Calculated properties

Crystal & Symmetry & System & Theory & Remark & Substitution energy E$_{sub}$ [eV] \\
\hline
HfTi$_{2}$NbN$_{4}$ & P4mm & Cr atom occupying a Ti lattice site ($\mathrm{Cr_{Ti}}$) (site 1 of 2), sublattice concentration 1/8 & DFT-PBEsol & - & 3.09 \\
Ba$_{2}$Mg$_{6}$In & C2/m & Sr atom occupying a Ba lattice site ($\mathrm{Sr_{Ba}}$), sublattice concentration 1/8 & r2SCAN+SOC & doubtful: it includes the strain energy of another functional's geometry & 0.02 \\
Ba$_{2}$Pt$_{3}$ZnSi$_{4}$ & C222 & Sr atom occupying a Ba lattice site ($\mathrm{Sr_{Ba}}$), sublattice concentration 1/6 & DFT-r2SCAN & - & -0.45 \\
ScRhAu$_{2}$ & P4/mmm & Zr atom occupying a Sc lattice site ($\mathrm{Zr_{Sc}}$), sublattice concentration 1/8 & DFT-HSE06 & - & 0.84 \\